Cs3PoSe (P-6), Sb substituting for Po (site 2 of 2), 1 in 6
functional: r2SCAN
net spin magnetisation per cell: 1 Bohr magnetons

enargite-type Cu3PS4, substitutional Te impurity at the Cu site (site 1 of 2), 1 in every 12 substituted
functional: mBJ
net spin magnetisation per cell: 1 Bohr magnetons
max. atomic spin moment ms: 0.366 Bohr magnetons

chalcopyrite CuGaSe2 (I-42d), Ni substituting for Ga, 1 in 10
functional: PBE0
remark: doubtful: differences from other cells or methods may come from unequal k-meshes, smearings or other settings
net spin magnetisation per cell: 3 Bohr magnetons

wurtz-stannite Ag2CdGeS4, substitutional Mo impurity at the Ag site, 1 in every 8 substituted
functional: BEEF-vdW
net spin magnetisation per cell: 1 Bohr magnetons
max. atomic spin moment ms: 0.627 Bohr magnetons

MgVO3 (Cmcm), substitutional Ta impurity at the vanadium site, 1 in every 6 substituted
functional: TASK
net spin magnetisation per cell: 4 Bohr magnetons
max. atomic spin moment ms: 1.133 Bohr magnetons

FeAl2B2 (P4/mbm), neutral Al vacancy, 40-atom cell
functional: PBEsol
remark: doubtful
net spin magnetisation per cell: 0.000 Bohr magnetons

MgGaAlO4 (C2/m), substitutional Ge impurity at the Ga site, 1 in every 6 substituted
functional: r²SCAN+D3(BJ)-ATM
net spin magnetisation per cell: 1 Bohr magnetons
max. atomic spin moment ms: 0.239 Bohr magnetons

Na2MgH4Se2O10 (P-1), substitutional Cd impurity at the Na site, 1 in every 4 substituted
functional: SCAN+rVV10
net spin magnetisation per cell: 1 Bohr magnetons
max. atomic spin moment ms: 0.388 Bohr magnetons

CsNa2CuO2 (I4/mmm), neutral Na vacancy, periodic cell with 30 atoms
functional: N12
net spin magnetisation per cell: 1 Bohr magnetons
max. atomic spin moment ms: 0.076 Bohr magnetons

KTlPb2Br6 (R3), substitutional Bi impurity at the Pb site (site 1 of 2), 1 in every 6 substituted
functional: LDA
remark: doubtful
net spin magnetisation per cell: 0.490 Bohr magnetons
max. atomic spin moment ms: 0.142 Bohr magnetons

CuCoNiO4 (Imma), neutral Ni-on-Co antisite, 28-atom cell
functional: HISS
net spin magnetisation per cell: 1 Bohr magnetons
max. atomic spin moment ms: 0.878 Bohr magnetons

rutile TiO2 (P42/mnm), Ge substituting for O, 1 in 32
functional: r²SCAN+D3(BJ)-ATM
net spin magnetisation per cell: 4 Bohr magnetons
max. atomic spin moment ms: 0.378 Bohr magnetons